[DFT-PBEsol] tantalum phosphide in P6̄m2: volumetric mass density = 11.38 g/cc, average nearest-neighbor distance = 2.517 Å, length of lattice vector a = 3.282 Å, lattice constant c = 3.314 Å, average distance from the P site to its 6 nearest neighbors = 2.517 Å [lab value: TaP (α): density 11.04 g/cm³ (X-ray)]